Simulation summary

Compound, Space group, System, Theory, Remark, Result
ordered Ga₀.₆₂₅Al₀.₃₇₅As, No. 1, "neutral As(Ga) (site 1 of 5), 32-atom supercell, elemental reference states", DFT (PBEsol), -, energy of formation 1.81 eV
(010) Ge1 Pd5 Pt1 Si2 surface, No. 38, d_slab = 22.3 Å, hybrid DFT (HSE06), doubtful: it includes the strain energy of another functional's geometry, γ_surf 1.45 J/m²
(001) O5 Ti1 V2 surface, No. 63, d_slab = 4.9 Å, HISS, doubtful: this k-mesh is coarse for a metal, EA 2.38 eV
(100) Ag1 Cd2 Ga1 Se4 surface, No. 121, d_slab = 15.0 Å, HISS, -, EA 4.88 eV
(001) Au5 In2 surface, No. 15, d_slab = 11.3 Å, AM05, -, N(E) within ~0.2 eV of EF 0.323 states/eV per atom
Al4 Ni1 Sc2 Si2, -, "(001) slab, ca. 9 Å thick, in the ordered crystal's own setting, outermost Sc sites occupied by Hf", DFT (LDA), -, N(E) within ~0.2 eV of EF 0.478 states/eV per atom
As1 Ba1 Cu1, No. 194, "neutral V(Ba), 24-atom supercell, elemental reference states", r2SCAN+SOC, doubtful: it includes the strain energy of another functional's geometry, energy of formation 3.82 eV
Al5 Rh2, No. 194, "Ge(Al) (next to 6 Al and 6 Rh), substituted fraction x = 1/20", optB88-vdW, -, N(E) within ~0.4 eV of EF 0.239 states/eV per atom
Ga3 Rh1 Sr1, No. 107, "neutral V(Rh), 25-atom supercell, elemental reference states", DFT (PBEsol), -, energy of formation 1.58 eV
Cr2 O6 Sc1 V1, No. 146, "neutral Sc(Cr) (site 2 of 2), 40 atoms per supercell", r2SCAN+rVV10, -, net μ_spin per cell 13 μB; max. atomic spin moment ms 2.518 μB
Ge2 Si1, No. 20, -, DFT (LDA), doubtful: it includes the strain energy of another functional's geometry, formation enthalpy 0.14 eV per atom
MgHf2Pt4Zn, R-3m, "(10-10) surface, 6.5 Å film", DFT (r2SCAN), -, γ_surf 1.65 J/m²
S8 Sn2 Ta1 Ti1, -, "neutral V(S) (next to 1 Sn and 2 Ta) in a sheet, 36 atoms per supercell", DFT (r2SCAN), -, N(E) within ~0.4 eV of EF 0.270 states/eV per atom
ordered Mg₀.₄Cd₀.₆Se₀.₄Te₀.₆, No. 119, -, r2SCAN+D4, -, V/N 31.6 Å³/atom
ordered Ta₀.₅Nb₀.₅Au₂, No. 65, -, DFT (r2SCAN), -, average nearest-neighbor distance around Ta (CN = 14) 2.977 Å
Ca1 Se4 Y2, No. 10, -, GW (G0W0 from r2SCAN), -, theoretical largest eigenvalue gap in the neighborhood of the Fermi level 2.485 eV; theoretical occupied-unoccupied gap 2.485 eV
LaAuAgGe2, I-4m2, "(100) surface, 4.4 Å film", DFT (r2SCAN), -, E_vac − EF 3.92 eV
Au2 Ge2 La1, No. 139, -, vdW-DF2, -, N(E) within ~0.4 eV of EF 0.323 states/eV per atom
Al3 Ni13, No. 38, "Zn(Al) (next to 2 Al and 10 Ni), substituted fraction x = 1/6", DFT (PBEsol), -, N(E) within ~0.4 eV of EF 1.427 states/eV per atom; spin polarisation in the vicinity of the Fermi level -18.90 %; max. atomic spin moment ms 0.238 μB
Ge1 Si2 Ta3 W3, No. 189, -, PET-OMat-S (machine-learned potential), -, "elastic modulus C44 131.7 GPa; highest phonon frequency at q = 0 for the cell used in the calculation 380.1 cm^-1; energy of mixing ΔE_mix (reference states: TaWSi and TaWGe, both in space group P6̄2m) 51.93 meV atom⁻¹; Hill-averaged Poisson ratio 0.297; longitudinal sound velocity vl (polycrystalline) 5.105 km/s; polycrystalline transverse sound velocity 2.744 km/s"
NiCu3, -, "(001) film, about 13 Å thick ({10-10} on the underlying hexagonal axes), with Fe for the outermost Cu", HSEsol, -, E_vac − EF 4.34 eV
Zr2Si, I4/mcm, "Nb substituting for Si, 1 in 8", hybrid DFT (HSE06), -, N(E) within ~0.4 eV of EF 0.541 states/eV per atom
Rh6 Sb1 Sn1, No. 225, -, PBEsol+DMFT, -, largest paramagnetic-state d-shell local moment at long times 0.087 μB; largest unscreened (instantaneous) d-shell local moment 1.232 μB
Rh1 Ru3 Zr4, No. 38, -, DFT (r2SCAN), -, average nearest-neighbor distance around Ru (CN = 11) 2.918 Å
Nb1 Se6 Zr2, No. 12, "isolated sheet, 2 layers thick", HSE03, -, theoretical E_gap 0.00 eV
(112̄0) Co1 F6 Rh1 surface, No. 148, d_slab = 5.0 Å, DFT (PBEsol), -, E_vac − EF 7.43 eV
Au1 V2, No. 69, -, DFT (PBEsol), -, V/N 14.3 Å³/atom
Ag1 In5, -, "(010) slab, thickness ≈ 13 Å, Pb substituted for the outermost In", optB88-vdW, doubtful, N(E) within ~0.2 eV of EF 0.489 states/eV per atom
A15 Nb₃Ir, -, "Lu(Nb), 2.08% Lu doping", DFT (PBEsol), -, N(E) within ~0.4 eV of EF 0.723 states/eV per atom
SnS2, I-42d, "(110) surface, 10.1 Å film", hybrid DFT (HSE06), -, γ_surf 0.56 J/m²
(112̄0) N4 Nb2 Ta1 V1 surface, No. 187, d_slab = 4.3 Å, hybrid DFT (HSE06), -, theoretical E_gap 0.00 eV
Y6BiSe5, C2/m, "(010) surface, 6.1 Å film", PET-OMat-S (machine-learned potential), -, γ_surf 0.77 J/m²